Within r2SCAN+D3(BJ), W2Re2SSe7 (Pm, monoclinic) is found to have a lattice parameter along the a axis of 5.719 Å, a b lattice parameter of 3.242 Å, a c of 12.99 Å, a ρ of 9.137 g/cm³, a ⟨dNN⟩ of 2.472 Å and a cell angle beta (conventional cell) of 90.24 °.
ScInN2 (P3m1) was studied in DFT-PBE (remark: without LO-TO splitting), where its ω_max(Γ) equals 545 cm^-1.
CdAlS2Cl (P2/m, monoclinic) (at the lattice parameters of CdScS2Cl) was studied in WC, where its me* equals 0.18 m_e.
L12 PdCu3 (Pm-3m) (+2% biaxial strain in the (111) plane) was studied in DFT-r2SCAN, where its lattice parameter along the a axis equals 3.703 Å, its ρ equals 9.725 g/cm³, its ⟨dNN⟩ equals 2.587 Å, its min. Cu–1NN distance equals 2.587 Å, its longest center-to-vertex distance in the Cu coordination polyhedron equals 2.649 Å and its strain component in the direction normal to (111) equals -1.618 %. In the lab, unstrained PdCu3 (L1_2, Pm-3m) shows a = 3.722 Å.
Within PET-MAD-S 1.6 (machine-learned potential), MoRu (P-6m2, hexagonal) ((0001) biaxial strain, ε = +0.8%) (remark: without LO-TO splitting) is found to have an ω_max(Γ) of 150 cm^-1.
Within DFT (LDA), fluorite CaF2 is found to have a static εr of 7.2. Measurements on CaF2 (Fm-3m) find a static permittivity of 6.85 (audio frequency).
Fe4Se3Te (Pmm2, orthorhombic) was studied in SCAN (remark: doubtful: it includes the strain energy of another functional's geometry), where its E_f equals -0.02 eV per atom.
Within PET-MAD-S 1.6 (machine-learned potential), RbOs2O6 (Fd-3m, cubic) (+3% [001] uniaxial strain) is found to have a strain energy per atom of 6.766 meV per atom and a longitudinal stress in uniaxial tension (+) or compression (−) of 4.978 GPa.